Simulation summary

Q: What does PBEsol0 give for a neutral Se vacancy (3-fold site) in Sc2Se2Te (R3m) (under -1% of biaxial strain in the (0001) plane, 35-atom cell)?
A: The maximum atom-resolved spin moment is 0.000 μ_B.

Q: What does DFT (PBEsol) give for neutral H at an interstitial site (Hᵢ) in Fe (#225) (27-atom host supercell) (remark: doubtful: the cells may be in different spin or electronic states, so their differences needn't come from the stated change)?
A: The D(E) averaged from about 0.4 eV below to about 0.4 eV above E_F is 1.454 states/eV per atom, the spin polarization near the Fermi level is -1.80 %, the total spin moment per cell is 3.486 μ_B and the maximum atom-resolved spin moment is 1.267 μ_B.

Task: estimate the DFT (LDA) result for MoSSe (#186).
Answer: electron effective mass m* 0.54 mₑ

Task: estimate the DFT (PBEsol) result for a sheet of HfS₃ (#11) (1L).
Answer: CBM depth below vacuum 4.92 eV

Q: What does MACE-MPA-0 (machine-learned potential) give for ScInGa₂O₆ (#8)?
A: The average volume per atom is 12.5 Å³ per atom.

Task: estimate the HSE06@PBE result for ordered Ga₀.₇₅Al₀.₂₅P₀.₇₅As₀.₂₅(010) (#8) (slab thickness = 9.8 Å).
Answer: computed minimum direct band gap 2.056 eV

Task: estimate the rev-vdW-DF2 result for a sheet of CuSnO₂ (#99) (1L).
Answer: work function Φ 5.24 eV

Task: estimate the r2SCAN+SOC result for Bi substituting for Sn in Au2In3Sn (R3m) (1 in 4) (remark: doubtful: it includes the strain energy of another functional's geometry).
Answer: energy of substitution 0.45 eV

Q: What does DFT (PBEsol) give for CoCu(112̄0) (#166) (slab thickness = 6.2 Å)?
A: The computed energy gap is 0.00 eV.

Task: estimate the DFT (PBEsol) result for the (100) surface of SnSi2CGe2 (Imm2) (3.6 Å film).
Answer: specific surface energy 0.73 J/m^2

Task: estimate the DFT (PBEsol) result for a (111) film of NiCu₂ (t ≈ 13 Å, outermost Cu atoms replaced with Pt).
Answer: net spin moment 0.19 μB per atom

Q: What does DFT (LDA) give for a sheet of 1T-HfSe₂ (thickness of 3 layers)?
A: The energy of cleavage is 0.24 J/m^2.